Calculated properties

With BEEF-vdW, we obtain for RhSn in P213 an energy of formation of -0.45 eV/atom.
Calculations on Pd2Cd5Au in Cmmm with r²SCAN+SOC yield an energy of formation of -0.28 eV/atom.
With DFT (PBEsol), we obtain for Fe5Al4Si in P4/mmm an energy of formation of -0.43 eV/atom.
Calculations on Hf₄Al₂CF in P-3m1 with PET-MAD-S 1.6 (machine-learned potential) yield an energy of formation of -0.81 eV/atom.
Calculations on W₃Ag in Immm with HSE06 hybrid DFT (remark: doubtful: it includes the strain energy of another functional's geometry) yield an energy of formation of 0.67 eV/atom.
With OFR2, we obtain for Ta₂WNbC₄ in Cmmm (remark: doubtful: it includes the strain energy of another functional's geometry) an energy of formation of -0.49 eV/atom.
With PET-OMat-S (machine-learned potential), we obtain for Fe₂CoPb in F-43m an energy of formation of 0.37 eV/atom.
With WC, we obtain for MgZnSSe in P4/mmm an energy of formation of -0.97 eV/atom.
With DFT-LDA, we obtain for MgNi₄Sb in F-43m an energy of formation of -0.16 eV/atom.
Calculations on VWNbRu in F-43m with PET-OMAD-S (machine-learned potential) yield an energy of formation of -0.08 eV/atom.
With DFT-LDA, we obtain for ordered Al₀.₇₅Ga₀.₂₅P₀.₅Sb₀.₅ in Pm an energy of formation of -0.33 eV/atom.
With HSE06 hybrid DFT, we obtain for ScAuGe in F-43m (remark: doubtful: it includes the strain energy of another functional's geometry) an energy of formation of -0.76 eV/atom.
Calculations on MgPt₄PdSb in P4/mmm with HSE06 hybrid DFT yield an energy of formation of -0.65 eV/atom.
With DFT (PBEsol), we obtain for Li₅PSe in P4/mmm an energy of formation of -0.90 eV/atom.
With r2SCAN meta-GGA, we obtain for La₃ZnCd in Cmcm an energy of formation of -0.26 eV/atom.
With RPA@PBEsol, we obtain for FeZn in Pm-3m (remark: doubtful: it includes the strain energy of another functional's geometry) an energy of formation of 0.07 eV/atom.
With DFT (PBEsol), we obtain for La2AlNiO6 in C2/m an energy of formation of -2.77 eV/atom.
With vdW-DF-C09, we obtain for LaAuZn2Ge in I4mm an energy of formation of -0.56 eV/atom.
With HSE06 hybrid DFT, we obtain for Ag2CdZrSe2Te2 in Fmm2 an energy of formation of -0.63 eV/atom.
Calculations on CuIn₃As₂Se₂ in P-4m2 with r2SCAN meta-GGA yield an energy of formation of -0.47 eV/atom.
Calculations on ZnNiSb₂ in P-3m1 with SevenNet-0 (machine-learned potential) yield an energy of formation of -0.19 eV/atom.
With SOGGA, we obtain for K₂Li₂HfSe₄ in C2/m an energy of formation of -1.27 eV/atom.
Calculations on Ta₂ZrVN₄ in P4mm with r²SCAN+rVV10 (remark: not the ground state; doubtful) yield an energy of formation of -1.32 eV/atom.
With AM05, we obtain for SrNb₂S₆ in C2/m (remark: doubtful: it includes the strain energy of another functional's geometry) an energy of formation of -1.10 eV/atom.
With HSE06 hybrid DFT, we obtain for Sn₂TaSe₄Te₂ in C2/m (remark: doubtful: it includes the strain energy of another functional's geometry) an energy of formation of -0.39 eV/atom.
With DFT (PBEsol), we obtain for ordered La₂S₂Te₀.₅Se₀.₅ in C2/m an energy of formation of -2.01 eV/atom.
Calculations on MgScCu in I4mm with r2SCAN meta-GGA yield an energy of formation of -0.13 eV/atom.
With SOGGA, we obtain for ZrCo₂P₂ in I4/mmm an energy of formation of -1.10 eV/atom.
Calculations on Mg₅Ti₃ in I4/mmm with vdW-DF2 yield an energy of formation of 0.16 eV/atom.
With optB88-vdW, we obtain for YCuSnS₃ in Ama2 (remark: doubtful: it includes the strain energy of another functional's geometry) an energy of formation of -1.24 eV/atom.
Calculations on Mg2CuInSe4 in I-42m with DFT (PBEsol) yield an energy of formation of -0.79 eV/atom.
With SevenNet-l3i5 (machine-learned potential), we obtain for MgAuGa in F-43m an energy of formation of -0.42 eV/atom.